First-principles data

beta-CO2Rb by sX-LDA -> computed smallest direct gap 4.587 eV
AgO8P3 (110) in C2/m, monoclinic, 8.2 Å film by HSE06 -> computed smallest direct gap 5.158 eV
Ba2AgSbO6 in I4/m by HSE06 -> computed smallest direct gap 2.245 eV
MgAgCl3 (magnesium silver chloride) in P-31m, trigonal, (10-10) facet, 22.7 Å film by HSEsol -> computed smallest direct gap 4.441 eV
Rb2PdH2 in I4/mmm, (001) surface, 12.7 Å film by GW (G₀W₀@r2SCAN) (remark: doubtful) -> computed smallest direct gap 2.594 eV
MgZnSe2 in Pmc21 by HSE06 -> computed smallest direct gap 2.917 eV
In2SeS in Pmn21 by mBEEF -> computed smallest direct gap 1.973 eV
HCdOF, (010) film, about 11 Å thick (on the ordered crystal's own axes) by HSE06 -> computed smallest direct gap 3.848 eV
Pb2CdSeTe2 in C2/m, (110) surface, 8.3 Å film by PBEsol -> computed smallest direct gap 1.261 eV
As2Ga3In2N3 (010) in Cm, monoclinic, 3.6 Å film by HISS -> computed smallest direct gap 3.081 eV
HKNaP (11-20) in P3m1, trigonal, 12.4 Å film by HISS -> computed smallest direct gap 1.805 eV
Br2Cl4Rb2Ti (100) in I4/mmm, tetragonal, 10.7 Å film by HISS -> computed smallest direct gap 3.723 eV
MgTiN2 (magnesium titanium nitride) in R-3m, rhombohedral by r2SCAN+D3(BJ) -> computed smallest direct gap 1.737 eV
Cd4HgS3Te2 (010) in Cm, monoclinic, 4.3 Å film by HSE06 -> computed smallest direct gap 2.767 eV
Al2BiSb (110) in I-42d, tetragonal, 13.3 Å film by HSE06 -> computed smallest direct gap 1.584 eV
BGa4P5 (11-20) in R3m, rhombohedral, 7.4 Å film by HISS -> computed smallest direct gap 2.208 eV
Ge2Pt3SiTi3 (100) in Imm2, orthorhombic, 4.2 Å film by WC (remark: doubtful: the gap is so narrow that the bands may be crossed or inverted) -> computed smallest direct gap 0.104 eV
Rb2CaBr4 (rubidium calcium bromide) in C2/m, monoclinic, (010) facet, 10.8 Å film by HLE17 -> computed smallest direct gap 4.616 eV
barite-type BF4K (100), 4.3 Å film by HISS -> computed smallest direct gap 10.62 eV
AsBe2PSr (100) in I4mm, tetragonal, 7.4 Å film by PBEsol (remark: doubtful: the cells may differ in a second way, such as a distortion that only some of them made, so their differences needn't come from the stated change) -> computed smallest direct gap 0.666 eV
SScSe (110) in P-1, triclinic, 11.5 Å film by LDA -> computed smallest direct gap 1.245 eV
Ba2SeTe in P4/mmm, (110) surface, 6.8 Å film by HISS+SOC -> computed smallest direct gap 2.795 eV
Pb3Sn2SeTe4 in Imm2 by HSE06 -> computed smallest direct gap 0.576 eV
Pt2SSe2Te in P21, monoclinic, sheet, 1 layer by HSE06 -> computed smallest direct gap 2.492 eV, hole mass (harmonic mean over directions) 0.693 m_e
WMoS3Se in Pmc21 by LDA -> computed smallest direct gap 1.476 eV
CuGe2As3 in Cc, (010) surface, 11.9 Å film by HSE06 (remark: doubtful: the gap is so narrow that the bands may be crossed or inverted) -> computed smallest direct gap 0.556 eV
K2NaBi in P63/mmc, (10-10) surface, 9.8 Å film by HSE06 -> computed smallest direct gap 0.270 eV
MgI2 (magnesium iodide) in P3m1, trigonal by evGW0@r2SCAN -> computed smallest direct gap 5.926 eV
SrTcO3 (strontium technetium oxide) in C2/m, monoclinic, (100) facet, 18.2 Å film by HSE06 -> computed smallest direct gap 1.527 eV
Zr2Pd2AlSb in I-42d by HSE06 -> computed smallest direct gap 0.842 eV
Sc2InN3 (scandium indium nitride) in Pmmn, orthorhombic by HSEsol -> computed smallest direct gap 2.056 eV
In2AlAs3 in C2221, (110) surface, 5.6 Å film by HSE06 (remark: doubtful: the cells may differ in a second way, such as a distortion that only some of them made, so their differences needn't come from the stated change) -> computed smallest direct gap 1.201 eV